HSE06 gives cubic NaPbTiBiO6 (F-43m, cubic) a density ρ of 7.551 g/cm³, an average nearest-neighbor distance of 2.132 Å, a lattice parameter a of 8.004 Å and an avg. NN distance at the Pb site (12 neighbors) of 2.831 Å. PET-OMat-S (machine-learned potential) predicts that KNa2Au3AsP (Cm) (Cm order) has a G_Hill of 8.74 GPa, a Young's modulus E in the Hill approximation of 23.71 GPa, a highest phonon frequency at q = 0 for the cell used in the calculation of 335.8 1/cm, a ΔE vs. R3m order of 0.501 meV/atom, an isotropic Poisson ratio (VRH) of 0.357 and a polycrystalline longitudinal elastic wave velocity vl of 2.437 km s⁻¹. HSE06 predicts that SnCd3SeTe3 (Amm2) has a maximum first-shell bond length around cadmium of 2.987 Å. r2SCAN predicts that rhombohedral MgNi2TaO6 (R3, rhombohedral) has a formation energy of -2.21 eV per atom.